Calculated properties

compound  case  method  remark  result
amorphous In-Zn mixed oxide with a molar In-to-Zn ratio of 1:2  Zn atom (bonded to 4 O; to 5 O without the defect; 3.25 Å from the defect) at interstitial H (charge -1; as a hydroxyl; nearest metals Zn at 2.7 Å, In at 2.7 Å, Zn at 2.8 Å, Zn at 3.1 Å and Zn at 3.1 Å)  r²SCAN  such values missed their lab check; a learned potential made the glass; it may ionize in a larger cell; metals trap two of the electrons, and in HSE06 such forms are almost never as stable as charge +1; includes a lasting rearrangement of the glass  zinc-67 quadrupolar coupling C_Q 34.2 MHz; EFG asymmetry parameter η 0.31
amorphous In-Ga-Zn oxide (In:Ga:Zn = 4:1:1)  Zn atom (bonded to 4 O; 3.59 Å from the defect) at an O vacancy with one H 3.7 Å away (charge -1; as H on metal; the missing O was bonded to 4 In; the metals nearest to the vacant site are Ga at 1.7 Å, In at 1.7 Å, In at 1.8 Å, In at 3.2 Å and Zn at 3.6 Å)  HSE06 on r²SCAN geometries  such values missed their lab check; a learned potential made the glass; it may ionize in a larger cell; metals trap two of the electrons, and in HSE06 such forms are almost never as stable as charge +1  zinc-67 quadrupolar coupling C_Q -37.5 MHz